DFT results

stepped H-covered Si(001)-(2×1) with SB steps of the nonrebonded type, reaction SiCl2(g) + H* → SiHCl2* (insertion in a surface bond) at a surface Si atom at a step's edge, 4.73 nm² cell; transition-state theory on rev-vdW-DF2//r²SCAN+rVV10 (remark: not checked against measurements); lg(r/s⁻¹) per free surface site, gas → TS, 1 Torr, 400 °C -1.0; lg(r/s⁻¹) per free surface site, gas → TS, 1 Torr, 600 °C -0.5; lg(r/s⁻¹) per free surface site, gas → TS, 1 Torr, 800 °C -0.1; lg(r/s⁻¹) per free surface site, gas → TS, 1 Torr, 1000 °C 0.2; common logarithm of the rate constant in s⁻¹ for the adsorbed reactant to cross the barrier at 400 °C 6.9; common logarithm of the rate constant in s⁻¹ for the adsorbed reactant to cross the barrier at 600 °C 8.1
α-cristobalite SiO2(101) terminated by 4.9 non-geminal single silanol groups per nm², reaction O-HfCl3* + MeNH2 → O-HfCl2(NHMe)* + HCl (co-reactant's ligand exchange; following O-H* + HfCl4 → O-HfCl3* + HCl; the grafted Hf is bonded to one O and one OH of the surface), 1.63 nm² cell; transition-state theory on ωB97M-V//r²SCAN+rVV10 (remark: r2SCAN+rVV10 missed its lab check on barriers; a lower path may exist; the products lie above the transition state; the saddle may be that of another motion); lg(r/s⁻¹) per free surface site, gas → TS, 1 Torr, 300 °C -2.8; lg(r/s⁻¹) per free surface site, gas → TS, 1 Torr, 400 °C -1.9; common logarithm of the rate constant in s⁻¹ for the adsorbed reactant to cross the barrier at 100 °C -11.2; common logarithm of the rate constant in s⁻¹ for the adsorbed reactant to cross the barrier at 200 °C -5.7; common logarithm of the rate constant in s⁻¹ for the adsorbed reactant to cross the barrier at 300 °C -2.1; common logarithm of the rate constant in s⁻¹ for the adsorbed reactant to cross the barrier at 400 °C 0.4